First-principles data

According to HSE06, cesium sodium aluminum fluoride (Cs2NaAlF6) [Fm-3m, No. 225] has a theoretical largest Eg near the Fermi energy of 9.199 eV and a theoretical energy gap between occupied and unoccupied states of 9.199 eV. At the optPBE-vdW level, Sb replacing Te (site 3 of 4) in molybdenum vanadium telluride (Mo3VTe8) [P-6m2, No. 187] (1 of 24 replaced) (remark: doubtful: the moment doesn't fit the electron count, so bands are partly filled on this k-mesh) shows a net magnetic moment of the simulation cell (spin only) of 2.899 μ_B and a maximum site-projected spin moment of 1.022 μ_B.